Calculated properties

Crystal  Symmetry  System  Method  Theoretical band gap [eV]
AuPd3  I4/mmm, #139  -2.25% (100) biaxial strain, out-of-plane dimension fixed  r2SCAN  0.00